First-principles data

Q: What does hybrid DFT (HSE06) give for Cu2ZnGa2S5 in #20?
A: The calculated energy band gap is 2.27 eV.

Q: What does PBE0 give for elpasolite Cs2NaLuF6?
A: The calculated energy band gap is 9.62 eV.

Q: What does DD-r2SCANH with spin-orbit coupling give for La2TeI4 in C2/m?
A: The calculated energy band gap is 2.00 eV.

Q: What does DFT (r2SCAN) give for B20 RhSn?
A: The calculated energy band gap is 0.00 eV.

Task: estimate the LAK result for Na5MgSiP in #187.
Answer: calculated energy band gap 1.03 eV

Task: estimate the DFT-PBE result for Mg5Ni3Sb in #21.
Answer: calculated energy band gap 0.00 eV

Task: estimate the DFT-PBE result for NaCoMn2O6 in Cm.
Answer: calculated energy band gap 0.00 eV

Task: estimate the DFT (r2SCAN) result for Pt8In2Al in #123.
Answer: calculated energy band gap 0.00 eV

Task: estimate the DD-r2SCANH with spin-orbit coupling result for Cs2HgZnF6 in R-3m.
Answer: calculated energy band gap 5.70 eV

Q: What does DFT (r2SCAN) give for Be4BN in #123?
A: The calculated energy band gap is 0.00 eV.

Q: What does hybrid DFT (HSE06) give for chalcopyrite TlCuSe2?
A: The calculated energy band gap is 0.00 eV.

Q: What does r2SCAN+U give for Sr3TiTcO7 in #107?
A: The calculated energy band gap is 0.85 eV.